First-principles data

With r2SCAN+rVV10 with HSE06 band edges, we obtain for a film of cubic TiN(100) on α-B6O(10-11) (remark: this method failed a lab check: a barrier's change between two metals on one substrate) an electron barrier of 1.61 eV and a hole barrier of 1.19 eV.
Calculations on cubic FeCo(110) on zinc-blende BN(110) with r2SCAN+rVV10 yield a shortest distance across of 2.03 Å and an interface dipole of -0.214 eV.
Calculations on magnesium aluminum oxide spinel with r²SCAN yield a bulk modulus of 201 GPa. Measurements on it find a bulk modulus of 196.9 GPa (spinel).
Calculations on a hexagonal MoSe2(0001)/rhombohedral Sb2Te3(0001) stack with r2SCAN+rVV10 with HSE06 band edges yield a valence offset (film less substrate) of -0.458 eV and a conduction offset (film less substrate) of 0.731 eV.
With r2SCAN+rVV10 with HSE06 band edges, we obtain for a film of B1 LaBi(100) on β-Li3Sb(100), coincidence cell 3 (remark: this method failed a lab check: a barrier's change between two metals on one substrate) an electron barrier of 1.11 eV and a hole barrier of -0.0812 eV.
With r2SCAN+rVV10 with HSE06 band edges, we obtain for a cubic GaSb(111)A/high-temperature hexagonal BaAl2O4(0001) stack a valence offset (film less substrate) of 4.37 eV and a conduction offset (film less substrate) of -0.646 eV.
Calculations on a monoclinic HfSe3(001)/orthorhombic CaTiO3(100) stack with r2SCAN+rVV10 with HSE06 band edges yield a valence offset (film less substrate) of 1.77 eV and a conduction offset (film less substrate) of -1.33 eV.
Calculations on GaAs1−xSbx (x = 0.3125)/Al0.1875Ga0.8125As0.625Sb0.375 grown on AlAs0.875Sb0.125(001) with HSE06+SOC yield an electron barrier from the first layer into the second of 0.186 eV, a hole barrier from the first layer into the second of 0.00967 eV, a calculated first layer's gap of 0.862 eV and a calculated second layer's gap of 1.06 eV.
With r2SCAN+rVV10 with HSE06 band edges, we obtain for a NaCl-type NaI(100)/cubic KCl(100) stack a valence offset (film less substrate) of 2.29 eV and a conduction offset (film less substrate) of 0.167 eV.
With r2SCAN+rVV10 with HSE06 band edges, we obtain for a bilayer with MoxW1−xSe2 (x = 0.75) on top of Sb2Te2Se (remark: this method failed a lab check: barrier for holes) a hole barrier from the lower sheet into the upper of 0.358 eV.
With r2SCAN+rVV10 with HSE06 band edges, we obtain for a TiO2(110) (P4_2/mnm)/tetragonal ScVO4(100) stack a valence offset (film less substrate) of 0.680 eV and a conduction offset (film less substrate) of -0.0847 eV.
With r2SCAN+rVV10, we obtain for tetragonal V8N(100) on hexagonal Ti(10-11) a work of separation of 4.70 J/m², a shortest distance across of 2.38 Å and a contact potential of 0.795 eV.
Calculations on Ta3CN2 (P-62m, no. 189) with r²SCAN yield a volume of 11 Å³ per atom.
With r2SCAN+rVV10 with HSE06 band edges, we obtain for a film of orthorhombic Ir2Si(001) on cubic Si(110), coincidence cell 2 (remark: this method failed a lab check: a barrier's change between two metals on one substrate) an electron barrier of 0.592 eV and a hole barrier of 0.524 eV.
With r2SCAN+rVV10 with HSE06 band edges, we obtain for a film of rhombohedral Sb(0001) on orthorhombic MoO3(100) (remark: this method failed a lab check: a barrier's change between two metals on one substrate) an electron barrier of 0.292 eV and a hole barrier of 2.91 eV.
With r2SCAN+rVV10, we obtain for cubic Mo3Si(100) on cubic CaO(100) (remark: this method failed a lab check: work of separation) a work of separation of 1.65 J/m².
With r2SCAN+rVV10 with HSE06 band edges, we obtain for a trigonal MgBr2(0001)/orthorhombic Ca3SiO(110) stack a valence offset (film less substrate) of -5.75 eV and a conduction offset (film less substrate) of -0.849 eV.
With r2SCAN+rVV10 with HSE06 band edges, we obtain for a bilayer with PtSeS on top of WTe2 (remark: unreliable, as it has next to no gap; this method failed a lab check: barrier for holes) a hole barrier from the lower sheet into the upper of 1.79 eV.
Calculations on cubic BaS(100) on tetragonal RbN3(001) with r2SCAN+rVV10 yield a work of separation of 0.410 J/m², a shortest distance across of 2.91 Å and an interface dipole of 0.0991 eV.
Calculations on P42/mnm ZnF2(100) on R-3 ZnPtF6(01-12), fit 2 with r2SCAN+rVV10 with HSE06 band edges yield a valence offset (film less substrate) of -1.14 eV and a conduction offset (film less substrate) of 0.749 eV.
With r2SCAN+rVV10, we obtain for cubic Laves phase NdMg2(110) on B3 AlSb(110) a shortest distance across of 2.71 Å and an interface dipole of -1.20 eV.
With DD-r2SCANH with spin-orbit coupling, we obtain for YBiHf2O8 (P2) a calculated band gap of 4.0 eV.
With r2SCAN+rVV10, we obtain for cubic C(100) on stannite-type Ag2ZnSnS4(001) a work of separation of 1.12 J/m² and a shortest distance across of 2.09 Å.
Calculations on P42/nmc ZrO2(001) on I4/mmm Ba3In2O6(001) with r2SCAN+rVV10 with HSE06 band edges yield a valence offset (film less substrate) of -1.09 eV and a conduction offset (film less substrate) of 2.49 eV.